DFT results

amorphous InGaZnO$_{4}$ with a low mass density of 4.75 g cm⁻³, O atom (bonded to 2 In, 1 Ga and 1 Zn at 1.90 to 2.30 Å), defect-free, quenched sample 2 / LAK on r2SCAN geometries (remark: such values missed their lab check; a learned potential made the glass) / ¹⁷O quadrupole coupling C_Q (eQV_zz/h): -0.92 MHz